Simulation summary

We ran PET-OMat-S (machine-learned potential) on neutral antisite Ni on the Ru sublattice (Ni_Ru) in Ni2RuW in P4/mmm, no. 123 (32-atom cell, from the pure elements) and found that its formation enthalpy is 0.29 eV.
When a neutral V-on-Ir antisite (next to 11 Ir and 1 V) in VIr8 in I4/mmm (27-atom cell, V-rich) is calculated with HSE06 (remark: doubtful: it includes the strain energy of another functional's geometry), the formation enthalpy is -1.47 eV.
We ran r2SCAN on a neutral Ge vacancy defect (Vac_Ge) (4-fold site) in InCu4Sr2Ge3 in P-4m2, no. 115 (30-atom cell, from the pure elements) (remark: doubtful) and found that its formation enthalpy is 1.32 eV.
When a neutral Pt vacancy defect (Vac_Pt) (next to 4 Fe and 8 Ni) in Ni5Pt4Fe3 in P-4m2, no. 115 (48-atom cell, from the pure elements) is calculated with r2SCAN, the formation enthalpy is 2.42 eV.
We ran PBEsol on a neutral Bi self-interstitial (Bi_i) in Bi2Sr4O in P21/m, no. 11 (28-atom cell, from the pure elements) (remark: doubtful) and found that its formation enthalpy is 0.74 eV.
When a neutral Se self-interstitial (Se_i) in Cd2Mg2SeTe3 in R3m, no. 160 (32-atom cell, from the pure elements) is calculated with r2SCAN, the formation enthalpy is 1.20 eV.
We ran PET-MAD-S 1.6 (machine-learned potential) on a neutral Cd vacancy defect (Vac_Cd) (site 4 of 8) in Cd2SSe in R3m, no. 160 (48-atom cell, from the pure elements) and found that its formation enthalpy is 3.56 eV.
When neutral antisite Ti on the Ir sublattice (Ti_Ir) in InIr2Ti in P4/mmm, no. 123 (32-atom cell, from the pure elements) is calculated with SevenNet-l3i5 (machine-learned potential), the formation enthalpy is 0.91 eV.
We ran MACE-MPA-0 (machine-learned potential) on neutral antisite In on the Sb sublattice (In_Sb) (4-fold site) in InPd4Ca2Sb3 in P-4m2, no. 115 (30-atom cell, from the pure elements) and found that its formation enthalpy is 0.19 eV.
When neutral antisite P on the As sublattice (P_As) (site 4 of 5) in Al4In3P2As5 in Cm, no. 8 (42-atom cell, from the pure elements) is calculated with r2SCAN, the formation enthalpy is -0.10 eV.
When a neutral Sn vacancy in Mg3ZnSn2O8 in Imm2 (28-atom cell, from the pure elements) is calculated with r2SCAN+D3(BJ), the formation enthalpy is 11.18 eV.
We ran PBEsol on a neutral Te vacancy (site 4 of 7) in Zn8SeTe7 in P3m1 (48-atom cell, from the pure elements) and found that its formation enthalpy is 3.12 eV.
We ran PBEsol on neutral interstitial H (H_i) in FeAcSrO4 in I4mm, no. 107 (35-atom cell, from the pure elements) (remark: doubtful) and found that its formation enthalpy is 0.58 eV.
We ran r2SCAN+D3(BJ)-ATM+SOC on a neutral Ca self-interstitial (Ca_i) in SnCa3 in P63/m, no. 176 (24-atom cell, Ca-rich) (remark: doubtful: it includes the strain energy of another functional's geometry) and found that its formation enthalpy is 3.20 eV.
When a neutral La vacancy defect (Vac_La) (site 3 of 3) in Bi2La7SbN2 in I4/mmm, no. 139 (24-atom cell, from the pure elements) is calculated with MACE-MPA-0 (machine-learned potential), the formation enthalpy is 1.11 eV.
We ran HSE06 on neutral interstitial C (C_i) in Al2Ga4Ca3 in C2/m, no. 12 (27-atom cell, from the pure elements) (remark: doubtful: it includes the strain energy of another functional's geometry) and found that its formation enthalpy is 1.95 eV.